We ran PBEsol on ordered KAgSe0.5Te0.5 (P4mm) (+1% biaxial strain in the (001) plane) and found that its volume is 27 Å³ per atom. When PtNi (R-3m) is calculated with PBEsol, the volume is 13 Å³ per atom. We ran PBEsol on Sr2TiNbO6 (Fm-3m) and found that its volume is 12 Å³ per atom. When RhPd2 (C2/m) (-1.5% uniaxial strain along [100]) is calculated with PET-MAD-S 1.6 (machine-learned potential), the volume is 14 Å³ per atom.